Compound & Case & Functional & Remark & Result \\
\hline
isolated neutral Y–Bi atom pair & for the lowest-energy unrestricted determinant found & scalar-relativistic MP2 & unlike r2SCAN's & N$_{α}$ − N$_{β}$ at R = 1.5 Å 0.00; N$_{α}$ − N$_{β}$ at R = 1.6 Å 0.00 \\
isolated neutral Na–Ar atom pair & for the lowest-energy unrestricted determinant found & scalar-relativistic r²SCAN & spin-contaminated, so the true ground state's may differ & N$_{α}$ − N$_{β}$ at R = 0.3 Å 1; N$_{α}$ − N$_{β}$ at R = 0.5 Å 1 \\
isolated neutral Mg–Pb atom pair & for the lowest-energy unrestricted determinant found & scalar-relativistic r²SCAN & spin-contaminated, so the true ground state's may differ & N$_{α}$ − N$_{β}$ at R = 0.8 Å 0.00; N$_{α}$ − N$_{β}$ at R = 0.9 Å 0.00 \\
isolated neutral Sn–Os atom pair & for the lowest-energy unrestricted determinant found & scalar-relativistic Hartree-Fock & unlike r2SCAN's & N$_{α}$ − N$_{β}$ at R = 1.5 Å 2 \\
isolated neutral Si–V atom pair & for the lowest-energy unrestricted determinant found & scalar-relativistic r²SCAN & - & N$_{α}$ − N$_{β}$ at R = 1.1 Å 3; N$_{α}$ − N$_{β}$ at R = 1.2 Å 3; N$_{α}$ − N$_{β}$ at R = 1.3 Å 3; N$_{α}$ − N$_{β}$ at R = 1.4 Å 3; N$_{α}$ − N$_{β}$ at R = 1.5 Å 3; N$_{α}$ − N$_{β}$ at R = 1.6 Å 3 \\
isolated neutral Rh–In atom pair & for the lowest-energy unrestricted determinant found & scalar-relativistic CCSD(T) & unlike r2SCAN's & N$_{α}$ − N$_{β}$ at R = 1 Å 0.00; N$_{α}$ − N$_{β}$ at R = 1.2 Å 0.00 \\
an isolated pair of neutral K and Zn atoms & lowest electronic state found, spin-unrestricted & scalar-relativistic r²SCAN & - & N$_{α}$ − N$_{β}$ at R = 0.5 Å 3; N$_{α}$ − N$_{β}$ at R = 0.6 Å 1; N$_{α}$ − N$_{β}$ at R = 0.7 Å 1; N$_{α}$ − N$_{β}$ at R = 0.8 Å 1; N$_{α}$ − N$_{β}$ at R = 0.9 Å 1; N$_{α}$ − N$_{β}$ at R = 1 Å 1 \\
an isolated pair of neutral Se and Tl atoms & lowest electronic state found, spin-unrestricted & scalar-relativistic r²SCAN & spin-contaminated, so the true ground state's may differ & N$_{α}$ − N$_{β}$ at R = 0.4 Å 1 \\
an isolated pair of neutral Mg and Mo atoms & lowest electronic state found, spin-unrestricted & scalar-relativistic PBE0 & unlike r2SCAN's & N$_{α}$ − N$_{β}$ at R = 2 Å 6 \\
isolated neutral N–Ne atom pair & for the lowest-energy unrestricted determinant found & scalar-relativistic Hartree-Fock & unlike r2SCAN's & N$_{α}$ − N$_{β}$ at R = 0.7 Å 3 \\
an isolated pair of neutral Br and Y atoms & lowest electronic state found, spin-unrestricted & scalar-relativistic r²SCAN & - & N$_{α}$ − N$_{β}$ at R = 1.3 Å 4; N$_{α}$ − N$_{β}$ at R = 1.4 Å 2; N$_{α}$ − N$_{β}$ at R = 1.5 Å 0.00; N$_{α}$ − N$_{β}$ at R = 1.6 Å 0.00; N$_{α}$ − N$_{β}$ at R = 1.8 Å 0.00; N$_{α}$ − N$_{β}$ at R = 2 Å 0.00 \\
isolated neutral Cs–Ir atom pair & for the lowest-energy unrestricted determinant found & scalar-relativistic ωB97M-V & unlike r2SCAN's & N$_{α}$ − N$_{β}$ at R = 2.2 Å 0.00 \\
isolated neutral Ne–K atom pair & for the lowest-energy unrestricted determinant found & scalar-relativistic r²SCAN & - & N$_{α}$ − N$_{β}$ at R = 1 Å 1; N$_{α}$ − N$_{β}$ at R = 1.1 Å 1; N$_{α}$ − N$_{β}$ at R = 1.2 Å 1; N$_{α}$ − N$_{β}$ at R = 1.3 Å 1; N$_{α}$ − N$_{β}$ at R = 1.4 Å 1; N$_{α}$ − N$_{β}$ at R = 1.5 Å 1 \\
isolated neutral Ti–Xe atom pair & for the lowest-energy unrestricted determinant found & scalar-relativistic r²SCAN & - & N$_{α}$ − N$_{β}$ at R = 2.6 Å 4; N$_{α}$ − N$_{β}$ at R = 2.8 Å 4; N$_{α}$ − N$_{β}$ at R = 3 Å 4 \\
isolated neutral Na–In atom pair & for the lowest-energy unrestricted determinant found & scalar-relativistic r²SCAN & - & N$_{α}$ − N$_{β}$ at R = 1.1 Å 2; N$_{α}$ − N$_{β}$ at R = 1.2 Å 2; N$_{α}$ − N$_{β}$ at R = 1.3 Å 2; N$_{α}$ − N$_{β}$ at R = 1.4 Å 2; N$_{α}$ − N$_{β}$ at R = 1.5 Å 2; N$_{α}$ − N$_{β}$ at R = 1.6 Å 2 \\
isolated neutral S–Pb atom pair & for the lowest-energy unrestricted determinant found & scalar-relativistic CCSD(T) & unlike r2SCAN's & N$_{α}$ − N$_{β}$ at R = 0.45 Å 2; N$_{α}$ − N$_{β}$ at R = 0.6 Å 0.00 \\
isolated neutral P–W atom pair & for the lowest-energy unrestricted determinant found & scalar-relativistic PBE0 & unlike r2SCAN's & N$_{α}$ − N$_{β}$ at R = 1.2 Å 3; N$_{α}$ − N$_{β}$ at R = 1.3 Å 3 \\
isolated neutral Ar–Xe atom pair & for the lowest-energy unrestricted determinant found & scalar-relativistic r²SCAN & - & N$_{α}$ − N$_{β}$ at R = 0.25 Å 2; N$_{α}$ − N$_{β}$ at R = 0.35 Å 0.00; N$_{α}$ − N$_{β}$ at R = 0.4 Å 0.00; N$_{α}$ − N$_{β}$ at R = 0.45 Å 0.00; N$_{α}$ − N$_{β}$ at R = 0.5 Å 2; N$_{α}$ − N$_{β}$ at R = 0.6 Å 2 \\
isolated neutral Ne–Au atom pair & for the lowest-energy unrestricted determinant found & scalar-relativistic r²SCAN & - & N$_{α}$ − N$_{β}$ at R = 0.25 Å 1; N$_{α}$ − N$_{β}$ at R = 0.3 Å 1; N$_{α}$ − N$_{β}$ at R = 0.35 Å 1; N$_{α}$ − N$_{β}$ at R = 0.4 Å 1; N$_{α}$ − N$_{β}$ at R = 0.45 Å 1; N$_{α}$ − N$_{β}$ at R = 0.5 Å 1 \\
an isolated pair of neutral Li and Os atoms & lowest electronic state found, spin-unrestricted & scalar-relativistic r²SCAN & - & N$_{α}$ − N$_{β}$ at R = 0.4 Å 1; N$_{α}$ − N$_{β}$ at R = 0.45 Å 1; N$_{α}$ − N$_{β}$ at R = 0.5 Å 1; N$_{α}$ − N$_{β}$ at R = 0.6 Å 1; N$_{α}$ − N$_{β}$ at R = 0.7 Å 1; N$_{α}$ − N$_{β}$ at R = 0.8 Å 1 \\
isolated neutral Sr–Tl atom pair & for the lowest-energy unrestricted determinant found & scalar-relativistic CCSD(T) & unlike r2SCAN's & N$_{α}$ − N$_{β}$ at R = 0.6 Å 3; N$_{α}$ − N$_{β}$ at R = 2.8 Å 1 \\
isolated neutral Mg–Ir atom pair & for the lowest-energy unrestricted determinant found & scalar-relativistic r²SCAN & - & N$_{α}$ − N$_{β}$ at R = 0.6 Å 1; N$_{α}$ − N$_{β}$ at R = 0.9 Å 1; N$_{α}$ − N$_{β}$ at R = 1 Å 1; N$_{α}$ − N$_{β}$ at R = 1.1 Å 1; N$_{α}$ − N$_{β}$ at R = 1.2 Å 1; N$_{α}$ − N$_{β}$ at R = 1.3 Å 1 \\
isolated neutral Cr–Rb atom pair & for the lowest-energy unrestricted determinant found & scalar-relativistic r²SCAN & - & N$_{α}$ − N$_{β}$ at R = 1.2 Å 3; N$_{α}$ − N$_{β}$ at R = 1.3 Å 3; N$_{α}$ − N$_{β}$ at R = 1.4 Å 3; N$_{α}$ − N$_{β}$ at R = 1.5 Å 5; N$_{α}$ − N$_{β}$ at R = 1.6 Å 5; N$_{α}$ − N$_{β}$ at R = 1.8 Å 5 \\
isolated neutral Fe–I atom pair & for the lowest-energy unrestricted determinant found & scalar-relativistic r²SCAN & - & N$_{α}$ − N$_{β}$ at R = 0.3 Å 1; N$_{α}$ − N$_{β}$ at R = 0.35 Å 5; N$_{α}$ − N$_{β}$ at R = 0.4 Å 1; N$_{α}$ − N$_{β}$ at R = 0.45 Å 1; N$_{α}$ − N$_{β}$ at R = 0.5 Å 1; N$_{α}$ − N$_{β}$ at R = 0.6 Å 1 \\